DFT results

- (10-10) C2GaZr3 surface [P6_3/mmc, hexagonal]: DFT (r2SCAN) surface energy 1.87 J m-2
- O6Sc2Sr3 [R-3c, rhombohedral]: G0W0 from r2SCAN calculated fundamental band gap from G₀W₀ 6.06 eV
- AsSY2 [R-3m, rhombohedral]: DFT (r2SCAN) volume per atom 22.9 Å^3/atom
- MnFe14Ga [Pm-3m]: DFT (r2SCAN) rigidity modulus 84 GPa, Young's modulus of elasticity 214 GPa